Simulation summary

Calculations on the complex formed by Mg incorporated on the Al sublattice and Ca incorporated on the Al sublattice in AlN (lowest formation energy configuration for each q) with HSE06 hybrid DFT (remark: not checked against measurements) yield a charge-state -1 relaxation volume, Fermi level pinned to the valence band edge of 16.8 Å3, a relaxation volume in charge state -1 with the Fermi level at the conduction band minimum of 9.8 Å3, a rate of change of the formation energy with equibiaxial tensile strain in (001), charge -1, Fermi level at the top of the valence band of -516 meV/%, a strain derivative of the defect formation energy for uniaxial stress along [100] (tensile strain positive), charge state -1, EF at the VBM, minimum over defect orientations of -184 meV/% and a max ∂E_form/∂ε for [100] uniaxial stress, tension positive, maximum taken over orientations, charge state q = -1, εF = VBM of -183 meV/%.
Calculations on an O atom (bonded to 2 In and 1 Zn; to 3 In without the defect; 2.20 Å from the defect) at an O vacancy holding one H (charge +1; as H on metal; the missing O was bonded to 1 In and 3 Zn; nearest metals In at 1.8 Å, Zn at 2.1 Å, Zn at 2.2 Å, Zn at 2.2 Å and In at 3.3 Å) in amorphous ternary oxide containing indium and zinc in a mole ratio of 1 to 3 with r2SCAN meta-GGA (remark: not checked against measurements; a learned potential made the glass; without the cell's charged background, about 0.2 eV higher per unit of positive charge; with the core hole its sign may differ) yield an initial-state O 1s binding energy relative to the average for oxygen in the defect-free film of -0.45 eV and an initial-state contribution to the O 1s binding energy shift, referenced to the same atom with no defect present of 0.35 eV.
Calculations on an O atom (bonded to 2 In and 1 Ga; 2.98 Å from the defect) at an O vacancy (charge 0; the missing O was bonded to 2 In and 2 Ga; nearest metals Ga at 1.5 Å, Ga at 1.7 Å, In at 2.5 Å, In at 2.7 Å and In at 3.6 Å) in amorphous ternary oxide containing indium and gallium in a mole ratio of 3 to 1 with HSE06 on r2SCAN geometries (remark: such values missed their lab check; a learned potential made the glass) yield a ¹⁷O quadrupole coupling constant (C_Q) of 5.57 MHz.
Calculations on one impact of a neutral 50 eV Ar atom on Si(100)-(2×1) surface with all dimers doubly occupied by Cl (one per dimer atom) (incident at 30° from the normal, on a line that passes 1.64 Å from Cl 1.9 Å above the top and 1.67 Å from Si at the top, slab at 0 K, at the moment of the greatest force on the projectile) with r2SCAN molecular dynamics (remark: one trajectory, not a mean) yield a force on the incident particle of 34.4 eV/Å, a rNN(projectile–Si) of 1.51 Å and a kinetic energy E_kin of the bombarding particle of 11.43 eV.
With LAK on r2SCAN geometries, we obtain for an In atom (bonded to 6 O at 2.13 to 2.30 Å) in amorphous In-Zn oxide (In:Zn = 5:1) (defect-free, quenched sample 7) (remark: such values missed their lab check, which had only other elements; a learned potential made the glass) a ¹¹⁵In nuclear quadrupole coupling constant (C_Q) of 153 MHz.
With r2SCAN on HSE06 geometries, we obtain for the complex formed by Y incorporated on the Zr sublattice and N incorporated on the O sublattice in O₄SiZr (space group I4₁/amd) (charge 0, spin 1, about Cs symmetry, nucleus: Y with 7 O at 2.20 to 2.38 Å and 1 N at 2.69 Å, part of the defect, 2.69 Å from the atom with the most spin) a spin-up minus spin-down electron count in the atom's Voronoi cell of 0.012 electrons.
Calculations on an O atom (neighbours Zn at 1.98 Å (which has 4 O), Zn at 2.01 Å (4 O), Zn at 2.02 Å (4 O), Zn at 2.14 Å (4 O), Zn at 2.24 Å (4 O); 2.37 Å from the defect) at an O vacancy (charge +2; the missing O was bonded to 4 Zn; nearest metals Zn at 1.7 Å, Zn at 2.4 Å, Zn at 2.7 Å, Zn at 2.9 Å and In at 3.1 Å) in amorphous ternary oxide containing indium and zinc in a mole ratio of 1 to 5 (convolved with a 1 eV broadening function, energies calibrated on the observed peak of ZnO) with r2SCAN with a full core hole (remark: not checked against measurements; a learned potential made the glass; includes a lasting rearrangement of the glass) yield a maximum cross-section σ_max of the 1st of 2 O K-edge absorption peaks of 1.24 Mb and an O K-edge XANES peak height (absolute cross section, 2nd of 2 peaks) of 0.47 Mb.
With CCSD(T)//ωB97X-D3(BJ), we obtain for the gas-phase dissociative ionization e⁻ + SeMe(OtBu) → SeMe + OtBu⁺ (rearranged) + 2 e⁻ (remark: not checked against measurements) a thermochemical threshold Eth(0 K) of 8.31 eV.
Calculations on the exchange reaction Ta(CH₃)₂I₃(g) + Al(CH₃)₃(g) → Ta(CH₃)₃I₂(g) + Al(CH₃)₂I(g) with collision-limit rate theory on CCSD(T)//ωB97X-D3(BJ) (remark: not checked against measurements; no saddle was found, and the real rate may be far lower; one step's saddle wasn't found in DFT) yield a log10 of an upper bound on the high-pressure-limit rate coefficient in cm³ molecule⁻¹ s⁻¹ at 100 °C of -9.6, a log10 of an upper bound on the high-pressure-limit rate coefficient in cm³ molecule⁻¹ s⁻¹ at 200 °C of -9.5, a log10 of an upper bound on the high-pressure-limit rate coefficient in cm³ molecule⁻¹ s⁻¹ at 300 °C of -9.5 and a log10 of an upper bound on the high-pressure-limit rate coefficient in cm³ molecule⁻¹ s⁻¹ at 400 °C of -9.4.
With CCSD(T)//ωB97X-D3(BJ), we obtain for the gas-phase dissociation TeF6 → TeF5 + F (remark: not checked against measurements) a D_0 of 4.56 eV.
With HSE06 on r2SCAN geometries, we obtain for an O atom (bonded to 2 In and 1 Ga; 2.32 Å from the defect) at interstitial H (charge +1; as a hydroxyl; nearest metals Ga at 2.4 Å, Zn at 2.6 Å, In at 2.7 Å, Ga at 3.2 Å and Zn at 3.3 Å) in low-density amorphous InGaZnO₄ (4.75 g/cm³) (remark: such values missed their lab check; a learned potential made the glass; includes a lasting rearrangement of the glass) a ¹⁷O quadrupole coupling constant (C_Q) of 4.38 MHz.
With r2SCAN+rVV10, we obtain for the reaction Si-C + H2 → Si-H + H-C of one molecule with one Si-C bond in amorphous Si₄₆N₃₂C₂₆H₂₈ (SiCN:H, [H] = 21 at.%) (one representative 1.9 Å Si–C bond, first shell of attacked Si: 3 N + 1 C, of leaving C: 1 H + 3 Si at 87°, 123° and 136° from the bond, values for the reacted structure) (remark: the glass is a bond-switching model) a Bader charge on the attacked Si atom of 2.95 e, a net atomic charge of the leaving C from Bader analysis of -1.37 e, an atoms-in-molecules (AIM) net charge of the molecule's attacking hydrogen of -0.69 e and a partial charge (Bader) on the transferred H of 0.04 e.
With PBEsol ΔSCF on r2SCAN geometries, we obtain for the complex formed by S incorporated on the As sublattice and N incorporated on the As sublattice in AsGa (charge +1, atom: S with 4 Ga at 2.46 to 2.62 Å, part of the defect) (remark: such values missed their lab check, which had only other elements; one k-point can split like atoms by about 0.3 eV) a ΔEB(S 2p) relative to S_As (q = +1) of -0.11 eV.
Calculations on [Mn(C₃H₃O₄)(H₂O)₄]⁺(aq) (octahedral, sextet, ligand bound by 2 carboxyl O, protonated at carboxyl O; ligand, in any protonation state: malonate) with B3LYP-D4/C-PCM with no outer waters yield a length of the O–H bond to the most positive H atom of 0.978 Å, a vibrational zero-point energy of 423.7 kJ mol⁻¹ and a number of atoms directly bonded to the manganese atom of 6.
With r2SCAN+rVV10, we obtain for Y/V co-substituted HfO₂ (monoclinic, P21/c) with cation fractions of 6.25% and 6.25%, respectively (zero pressure, one Hf₂₈Y₂V₂O₆₄ SQS) (remark: not checked against measurements) an orientationally averaged ε∞ of 4.79.
Calculations on a substrate-free layer, 1.19 nm thick, parallel to the (111) plane of Ag (space group Fm3̄m) (slab of 5 atomic layers, ordered Cl adlayer (6.9 atoms/nm²) on the top surface, 300 K, transport along [12̄1]) with r2SCAN meta-GGA (remark: not checked against measurements; the adsorbed atoms are so close that they probably repel and overlap) yield a G_ball/W (ΔEF = -0.2 eV) of 12.1 G₀/nm, a G_ball/W (ΔEF = -0.1 eV) of 11.6 G₀/nm, a G_ball/W (ΔEF = +0.1 eV) of 11.0 G₀/nm and a G_ball/W (ΔEF = +0.2 eV) of 10.3 G₀/nm.
Calculations on La-for-Hf substitution in a monoclinic HfO₂(010) stack with TiN(001) electrodes on both sides and 7.5 extra O per nm² (in the m-HfO₂ dielectric, 10.8 Å from the terminating plane of the electrode at interface 2, first shell of 7 O, density per area 9.4×10¹³ cm⁻²) with HSE06 hybrid DFT (remark: one site in one model) yield a charge state adopted at the electrode's Fermi energy of -1 e, a Bader charge transfer from defect to electrode, in electrons gained by the electrode of -0.36, a nearest-neighbour distance of the La atom (La–O) of 2.240 Å and a QTAIM atomic charge of La of 2.18 e.
With r2SCAN meta-GGA, we obtain for an O atom (bonded to 2 In and 1 Ga; 2.91 Å from the defect) at interstitial H (charge +1; as a hydroxyl; nearest metals Ga at 2.5 Å, In at 2.6 Å, Ga at 2.6 Å, In at 2.7 Å and In at 2.9 Å) in amorphous In-Ga oxide (In:Ga = 1:2) (remark: not checked against measurements; a learned potential made the glass; without the cell's charged background, about 0.2 eV higher per unit of positive charge; with the core hole its sign may differ) an initial-state O 1s binding energy relative to the average for oxygen in the defect-free film of -0.11 eV and an initial-state contribution to the O 1s binding energy shift, referenced to the same atom with no defect present of 0.01 eV.
Calculations on a Br atom (bonded to Zn of the surface; accepting 2 H bonds from S) of reacted HBr (split into Br (on Zn) and H (on S)) on zb-ZnS(110) with one H₂S per outermost Zn, 1/3 dissociated into SH + H (0.82 nm⁻² coverage) with HSE06 ΔSCF on r2SCAN+rVV10 geometries (remark: not checked against measurements; the surface is metastable, as it has a lower form; other products may be lower) yield a chemical shift ΔEb of the bromine 3d5/2 binding energy relative to bromine bonded to hydrogen in HBr vapour of -4.12 eV.
Calculations on an ordered monolayer of the aminosilane C15H35NOSi (O-H* + R-SiMe2(NMe2) → O-SiMe2R* + HNMe2, R = 11-hydroxyundecyl) on 4H-SiC(0001) with one OH on every top-layer Si atom with BEEF-vdW on rev-vdW-DF2 geometries (remark: this kind of calculation missed its lab check; on the hexagonally stacked one of this polytype's two terraces; at one density or more, the reference surface relaxed to a lower form) yield a coverage Γ of lowest E per molecule (tested at 2.04, 2.44 and 3.05) of 2.04 molecules/nm².
With r2SCAN meta-GGA, we obtain for tetragonal (P42/nmc) ZrO2 with Mg on 3.12% of the cation sites, compensating vacancies on 1.56% of the O sites and uncompensated vacancies on 3.12% of the O sites (stress-free, one quasi-random Zr31MgO61 cell) (remark: the same calculation in r2SCAN+rVV10 missed its lab check) an energy difference from the polar Pca2_1 phase, E − E(Pca2_1) of 14.3 meV per formula unit.
With dielectric-dependent range-separated hybrid r2SCAN, we obtain for a lone F adatom on free-standing phosphorene-like (puckered) monolayer GeSe (remark: such values missed their lab check) a (-/+) charge transition level above the VBM of 1.04 eV, a (-/+) charge transition level below the CBM of 1.62 eV and a (+1/-1) charge transition level relative to the vacuum level of -4.48 eV.
Calculations on diffusion of interstitial Br in Ni₂Si (space group Pnma) (in its equilibrium configuration Br kicks out a host Si atom and occupies its site) with r2SCAN+rVV10 on rescaled r2SCAN geometries (remark: not checked against measurements; the whole cell distorts with the interstitial, so it may depend much on the cell's size; the small cell strains the interstitial, raising its energy; the small cell strains the saddle, raising its energy; the whole cell distorts at a saddle, so it may depend much on the cell's size; an unconverged hop may be higher; a lower path may have been missed) yield an activation barrier for 3D migration neglecting zero-point vibrational energy of 0.95 eV and a ZPE-corrected 3D migration barrier (ZPE from r2SCAN) of 0.94 eV.
With LC-ωPBE, we obtain for three-coordinated Ge defect (2 × Ge, 1 × O neighbors) near the interface of Ge(001) with GeO₂ (0.9 Å into the Ge from interface 1, total charge 0, reaction: Ge• + HF → Ge-F + H) (remark: one path at one site in one model; a route with other bond changes is lower; the path isn't fully converged; more than one step, with one saddle converged; not checked against measurements) an activation barrier in the forward direction of 1.60 eV.